Relaxed structures from a DFT study of the step O-SiMe3* + BCl3 → O-BCl2* + SiMe3Cl (earlier: SiMe3(NMe2) binds at O-H and loses NMe2 as HNMe2) on α-cristobalite SiO2(101) with 4.9 single silanols per nm²

They can include metastable forms, forms that only their symmetry keeps from distorting, and reference structures, such as a clean host or a free molecule. Many lattices were held, and may come from another functional. Learned potentials proposed many of the starting structures, and made any amorphous part.

A slab (1 B, 2 Cl, 15 H, 64 O and 32 Si atoms), relaxed in r2SCAN+rVV10 with the first 40 atoms held:
114
Lattice="12.8567 0 0 -2.0524 12.6918 0 0 0 20" pbc="T T F"
H 7.08 2.814 4.75
H 3.353 5.987 4.75
H -0.375 9.16 4.75
H 8.755 12.333 4.75
H 1.73 0.184 5.224
H 10.859 3.357 5.224
H 7.132 6.53 5.224
H 3.405 9.703 5.224
O 5.86 1.102 6.082
Si 6.589 2.542 6.105
O 2.133 4.275 6.082
Si 2.862 5.715 6.105
O 11.262 7.448 6.082
Si -0.866 8.888 6.105
O 7.535 10.621 6.082
Si 8.264 12.061 6.105
O 9.266 0.518 6.524
O 5.539 3.691 6.524
O 1.812 6.864 6.524
O 10.942 10.037 6.524
Si 2.254 0.294 6.593
O 0 2.816 6.648
Si 11.383 3.467 6.593
O 9.129 5.989 6.648
Si 7.656 6.64 6.593
O 5.402 9.162 6.648
Si 3.929 9.813 6.593
O 1.675 12.335 6.648
O 2.383 1.84 7.04
O 11.512 5.013 7.04
O 7.785 8.186 7.04
O 4.058 11.358 7.04
Si 5.232 0.017 7.095
Si 1.505 3.19 7.095
Si 10.634 6.363 7.095
Si 6.907 9.536 7.095
O 7.806 2.577 7.164
O 4.078 5.75 7.164
O 0.351 8.923 7.164
O 9.48 12.096 7.164
Si 9.105 1.718 7.603
O 10.409 2.673 7.616
Si 5.378 4.894 7.604
O 6.681 5.848 7.616
Si 1.648 8.064 7.6
O 2.951 9.021 7.619
Si 10.779 11.239 7.599
O -0.771 12.191 7.617
O 5.253 0.634 8.591
O 1.544 3.829 8.575
O 10.644 7.006 8.576
O 6.949 10.168 8.576
O 8.906 1.135 9.094
O 5.184 4.332 9.106
O 1.429 7.483 9.092
O 10.578 10.661 9.092
O 0.083 2.156 9.97
Si 0.875 3.567 10.014
O 9.24 5.349 10.04
Si 10.011 6.773 10.042
O 5.467 8.532 10.004
Si 6.294 9.926 10.025
O 1.772 11.68 10.05
Si 4.622 0.405 10.055
O 5.292 11.151 10.346
O 3.608 1.61 10.406
O -0.14 4.772 10.356
O 9 7.978 10.399
Si 9.417 1.346 10.618
Si 5.697 4.542 10.63
Si 1.95 7.645 10.615
Si 11.075 10.87 10.616
O 10.887 0.709 10.818
O 7.159 3.899 10.833
O 3.427 7.029 10.78
O -0.315 10.212 10.816
O 9.548 2.911 10.985
O 5.813 6.102 11.031
O 2.072 9.215 11.016
O -1.616 12.436 10.982
Si 12.423 1.103 11.094
O 2.031 3.561 11.146
Si 8.699 4.279 11.137
O 11.205 6.791 11.133
Si 4.95 7.463 11.114
Si 1.223 10.574 11.084
O 5.783 0.401 11.183
O 7.44 9.92 11.159
Si 3.384 2.766 11.523
Si -0.364 5.894 11.507
Si 5.076 12.247 11.515
O 8.377 0.579 11.591
O 4.651 3.763 11.593
O 0.929 6.868 11.596
Si 8.786 9.105 11.554
O 10.039 10.128 11.595
O -0.252 1.787 12.563
O 8.822 4.887 12.633
O 5.161 8.07 12.605
O 1.488 11.196 12.578
H 4.99 9.006 12.766
O -0.709 5.176 12.924
O 4.893 11.413 12.899
H 0.559 1.575 13.041
O 3.089 2.099 12.98
H -0.398 4.272 13.05
H 9.705 5.087 12.967
O 8.669 8.469 13.031
H 7.895 7.929 13.222
H 3.824 1.95 13.58
H 4.263 11.739 13.552
B 1.05 11.693 13.719
Cl -0.635 11.729 14.189
Cl 2.255 12.325 14.874

A slab (1 B, 2 Cl, 15 H, 64 O and 32 Si atoms), relaxed in rev-vdW-DF2 with the first 40 atoms held:
114
Lattice="12.8567 0 0 -2.0524 12.6918 0 0 0 20" pbc="T T F"
H 7.08 2.814 4.75
H 3.353 5.987 4.75
H -0.375 9.16 4.75
H 8.755 12.333 4.75
H 1.73 0.184 5.224
H 10.859 3.357 5.224
H 7.132 6.53 5.224
H 3.405 9.703 5.224
O 5.86 1.102 6.082
Si 6.589 2.542 6.105
O 2.133 4.275 6.082
Si 2.862 5.715 6.105
O 11.262 7.448 6.082
Si -0.866 8.888 6.105
O 7.535 10.621 6.082
Si 8.264 12.061 6.105
O 9.266 0.518 6.524
O 5.539 3.691 6.524
O 1.812 6.864 6.524
O 10.942 10.037 6.524
Si 2.254 0.294 6.593
O 0 2.816 6.648
Si 11.383 3.467 6.593
O 9.129 5.989 6.648
Si 7.656 6.64 6.593
O 5.402 9.162 6.648
Si 3.929 9.813 6.593
O 1.675 12.335 6.648
O 2.383 1.84 7.04
O 11.512 5.013 7.04
O 7.785 8.186 7.04
O 4.058 11.358 7.04
Si 5.232 0.017 7.095
Si 1.505 3.19 7.095
Si 10.634 6.363 7.095
Si 6.907 9.536 7.095
O 7.806 2.577 7.164
O 4.078 5.75 7.164
O 0.351 8.923 7.164
O 9.48 12.096 7.164
Si 9.107 1.714 7.624
O 10.418 2.674 7.648
Si 5.38 4.889 7.625
O 6.691 5.849 7.648
Si 1.649 8.059 7.622
Si 10.78 11.234 7.62
O -0.762 12.192 7.649
O 2.961 9.022 7.65
O 5.255 0.644 8.604
O 1.549 3.84 8.586
O 10.644 7.018 8.587
O 6.955 10.18 8.586
O 8.893 1.115 9.121
O 5.17 4.314 9.134
O 1.415 7.465 9.121
O 10.56 10.647 9.121
O 0.09 2.138 9.986
Si 0.869 3.571 10.032
O 5.471 8.514 10.015
Si 6.289 9.928 10.041
Si 4.614 0.406 10.076
O 9.246 5.332 10.058
Si 10.003 6.777 10.062
O 1.772 11.663 10.064
O 3.575 1.608 10.426
O -0.173 4.771 10.367
O 8.966 7.979 10.418
O 5.259 11.151 10.356
Si 9.43 1.32 10.652
Si 5.712 4.517 10.664
Si 1.962 7.617 10.65
Si 11.084 10.845 10.652
O 10.902 0.65 10.838
O 3.442 6.973 10.801
O -0.305 10.151 10.833
O 7.175 3.842 10.852
O 9.599 2.892 11.025
O -1.569 12.417 11.032
Si 12.44 1.082 11.129
O 5.861 6.086 11.074
Si 4.967 7.443 11.146
O 2.116 9.195 11.061
Si 1.234 10.55 11.114
O 5.771 0.421 11.227
O 2.022 3.592 11.185
Si 8.717 4.256 11.174
O 11.199 6.822 11.17
O 7.428 9.949 11.198
Si -0.381 5.888 11.545
O 8.385 0.563 11.647
Si 3.37 2.766 11.566
Si 8.768 9.102 11.599
Si 5.063 12.238 11.554
O 4.661 3.749 11.652
O 0.938 6.847 11.654
O 10.045 10.113 11.655
O -0.255 1.785 12.608
O 5.17 8.061 12.648
O 1.488 11.187 12.618
O 8.82 4.868 12.683
H 4.972 9.005 12.806
O 4.873 11.379 12.938
O 3.051 2.093 13.031
H 9.713 5.063 13.027
O -0.754 5.153 12.962
H 0.565 1.578 13.094
H -0.443 4.236 13.08
O 8.635 8.454 13.084
H 7.827 7.945 13.273
H 3.794 1.923 13.634
H 4.242 11.713 13.603
B 1.042 11.634 13.786
Cl -0.644 11.605 14.278
Cl 2.246 12.289 14.944

A slab (1 B, 2 Cl, 15 H, 64 O and 32 Si atoms), relaxed in PBEsol with the first 40 atoms held:
114
Lattice="12.8567 0 0 -2.0524 12.6918 0 0 0 20" pbc="T T F"
H 7.08 2.814 4.75
H 3.353 5.987 4.75
H -0.375 9.16 4.75
H 8.755 12.333 4.75
H 1.73 0.184 5.224
H 10.859 3.357 5.224
H 7.132 6.53 5.224
H 3.405 9.703 5.224
O 5.86 1.102 6.082
Si 6.589 2.542 6.105
O 2.133 4.275 6.082
Si 2.862 5.715 6.105
O 11.262 7.448 6.082
Si -0.866 8.888 6.105
O 7.535 10.621 6.082
Si 8.264 12.061 6.105
O 9.266 0.518 6.524
O 5.539 3.691 6.524
O 1.812 6.864 6.524
O 10.942 10.037 6.524
Si 2.254 0.294 6.593
O 0 2.816 6.648
Si 11.383 3.467 6.593
O 9.129 5.989 6.648
Si 7.656 6.64 6.593
O 5.402 9.162 6.648
Si 3.929 9.813 6.593
O 1.675 12.335 6.648
O 2.383 1.84 7.04
O 11.512 5.013 7.04
O 7.785 8.186 7.04
O 4.058 11.358 7.04
Si 5.232 0.017 7.095
Si 1.505 3.19 7.095
Si 10.634 6.363 7.095
Si 6.907 9.536 7.095
O 7.806 2.577 7.164
O 4.078 5.75 7.164
O 0.351 8.923 7.164
O 9.48 12.096 7.164
Si 9.11 1.716 7.619
O 10.415 2.677 7.635
Si 5.381 4.892 7.622
O 6.689 5.849 7.635
Si 1.65 8.061 7.616
O 2.958 9.022 7.638
Si 10.781 11.238 7.614
O -0.763 12.192 7.637
O 5.244 0.625 8.608
O 1.552 3.841 8.577
O 10.637 7.004 8.588
O 6.95 10.162 8.589
O 8.929 1.129 9.123
O 5.191 4.344 9.142
O 1.423 7.484 9.119
O 10.569 10.68 9.123
O 0.1 2.136 9.968
Si 0.868 3.569 10.016
O 5.45 8.523 10.028
Si 6.287 9.92 10.044
Si 4.622 0.399 10.086
O 9.208 5.355 10.067
Si 9.998 6.777 10.063
O 1.768 11.668 10.099
O -0.176 4.763 10.345
O 3.599 1.607 10.444
O 8.991 7.997 10.419
O 5.278 11.154 10.357
Si 9.428 1.352 10.66
Si 5.69 4.55 10.684
Si 1.935 7.629 10.657
Si 11.068 10.882 10.658
O 3.417 7.008 10.831
O 10.904 0.722 10.91
O 7.151 3.896 10.918
O -0.328 10.193 10.858
O 9.557 2.921 11.026
Si 12.451 1.127 11.15
O 5.814 6.11 11.111
O 2.065 9.198 11.088
Si 1.212 10.564 11.142
O -1.593 12.444 11.059
O 5.785 0.414 11.221
O 2.021 3.598 11.16
Si 8.699 4.292 11.199
O 11.192 6.799 11.166
Si 4.938 7.475 11.172
O 7.424 9.934 11.198
Si -0.39 5.864 11.529
Si 5.078 12.24 11.548
O 8.387 0.573 11.636
Si 3.359 2.773 11.559
O 4.638 3.763 11.65
O 0.916 6.833 11.64
Si 8.774 9.111 11.596
O 10.027 10.145 11.648
O -0.18 1.862 12.602
O 1.478 11.189 12.644
O 8.871 4.897 12.699
O 5.148 8.11 12.66
H 4.995 9.068 12.79
O -0.761 5.109 12.932
O 4.886 11.394 12.936
H 0.731 1.804 12.96
O 2.968 2.135 13.018
H -0.493 4.171 13
H 9.788 5.07 12.995
O 8.652 8.475 13.082
H 7.847 7.962 13.27
H 3.665 1.756 13.585
H 4.238 11.736 13.582
B 1.073 11.634 13.824
Cl -0.553 11.502 14.435
Cl 2.3 12.425 14.864
